## Al<sub>7</sub>AuLa<sub>2</sub> in P4mm, Pb substituting for Al (Pb<sub>Al</sub>) (site 2 of 5), 1 out of 28
LDA results
remark: doubtful: it includes the strain energy of another functional's geometry
substitution energy E<sub>sub</sub>: 1.0 eV

## Ga<sub>3</sub>In<sub>4</sub>P<sub>3</sub>Sb<sub>4</sub> in P1, Al substituting for In (Al<sub>In</sub>) (site 2 of 4), 1 out of 8
vdW-DF2 results
remark: doubtful: it includes the strain energy of another functional's geometry
substitution energy E<sub>sub</sub>: -0.7 eV

## Ga<sub>6</sub>In<sub>2</sub>As<sub>5</sub>Sb<sub>3</sub> in P3m1, P substituting for As (P<sub>As</sub>) (site 3 of 5), 1 out of 15
PET-OMat-S (machine-learned potential) results
substitution energy E<sub>sub</sub>: 0.0 eV

## Ga<sub>4</sub>Ir<sub>2</sub>Sc in R-3m, Si substituting for Ga (Si<sub>Ga</sub>) (10-fold site), 1 out of 16
PET-OMAD-S (machine-learned potential) results
substitution energy E<sub>sub</sub>: -0.5 eV

## Al<sub>2</sub>Ga<sub>3</sub>In<sub>3</sub>P<sub>8</sub> in P222, Zn substituting for Al (Zn<sub>Al</sub>), 1 out of 4
r2SCAN-L results
remark: doubtful: it includes the strain energy of another functional's geometry
substitution energy E<sub>sub</sub>: 1.4 eV

## NbHf<sub>2</sub>TiTe<sub>8</sub> in P1, P substituting for Te (P<sub>Te</sub>) (site 8 of 8), 1 out of 16
SCAN+rVV10 results
substitution energy E<sub>sub</sub>: 0.2 eV

## SnGaMg<sub>6</sub> in P4/mmm, Al substituting for Sn (Al<sub>Sn</sub>), 1 out of 8
PBEsol results
substitution energy E<sub>sub</sub>: 0.7 eV

## AgAuS<sub>4</sub> in P2/c, Se substituting for S (Se<sub>S</sub>) (site 1 of 2), 1 out of 16
optB88-vdW results
remark: doubtful: it includes the strain energy of another functional's geometry
substitution energy E<sub>sub</sub>: 0.2 eV

## In<sub>8</sub>PAs<sub>3</sub>Sb<sub>4</sub> in Pmm2, Sn substituting for In (Sn<sub>In</sub>) (site 8 of 8), 1 out of 16
r2SCAN+D3(BJ)-ATM results
remark: doubtful
substitution energy E<sub>sub</sub>: 1.0 eV

## tetradymite-type Sb<sub>2</sub>SeTe<sub>2</sub> in R-3m, S substituting for Se (S<sub>Se</sub>), 1 out of 13
HSE06+D3(BJ) results
substitution energy E<sub>sub</sub>: -0.1 eV

## Mn5Si3-type Y<sub>5</sub>Si<sub>3</sub>, Pt substituting for Si (Pt<sub>Si</sub>), 1 out of 12
PET-OMat-S (machine-learned potential) results
substitution energy E<sub>sub</sub>: -0.4 eV

## WSnAl<sub>2</sub>O<sub>8</sub> in Cm, Sb substituting for Sn (Sb<sub>Sn</sub>), 1 out of 4
r2SCAN+D3(BJ)-ATM results
substitution energy E<sub>sub</sub>: 1.2 eV

## Y<sub>2</sub>SrF<sub>8</sub> in P4/mmm, O substituting for F (O<sub>F</sub>), 1 out of 24
LDA results
remark: doubtful: it includes the strain energy of another functional's geometry
substitution energy E<sub>sub</sub>: 4.2 eV

## W<sub>3</sub>TaS<sub>3</sub>Se<sub>5</sub> in P1, Re substituting for W (Re<sub>W</sub>) (next to 1 S and 5 Se), 1 out of 6
LDA results
remark: doubtful: it includes the strain energy of another functional's geometry
substitution energy E<sub>sub</sub>: 0.8 eV

## Cu<sub>3</sub>Pd<sub>4</sub>As in I4/mmm, Ge substituting for As (Ge<sub>As</sub>), 1 out of 4
r2SCAN results
substitution energy E<sub>sub</sub>: -0.6 eV

## AlZn<sub>8</sub>Mg<sub>3</sub> in R3m, Ga substituting for Al (Ga<sub>Al</sub>), 1 out of 4
SevenNet-l3i5 (machine-learned potential) results
substitution energy E<sub>sub</sub>: 0.0 eV